First-principles data

In2Al4P3Sb3 (space group P3m1), -1% biaxial strain in the (11-20) plane | DFT-PBEsol | lowest zone-center optical phonon frequency (negative if imaginary) 24.86 cm⁻¹
Al2 As1 In1 P2 (space group I-4m2), ε_biax = -4.5% in the (110) plane | PBEsol on HSE06 bands with spin–orbit coupling | mean mobility of electrons over crystal directions at 300 K 475.4 cm²/(V s) | directionally averaged electron mobility in the plane of the applied strain at T = 300 K 414.8 cm²/(V s) | electron mobility μ_e normal to the strain plane at 300 K 596.5 cm²/(V s) | hole mobility μ_h at 300 K (averaged over directions) 464.2 cm²/(V s) | 300 K average hole mobility in the plane of the applied strain 524.5 cm²/(V s) | hole mobility perpendicular to the strained plane at 300 K 343.7 cm²/(V s)
Hf4AsGeN2 (space group P-6m2) | DFT-PBEsol | average volume per atom 14.9 Å^3/atom
ScAu5 (space group F-43m) | DFT-PBEsol | lowest zone-center optical phonon frequency (negative if imaginary) -40.18 cm⁻¹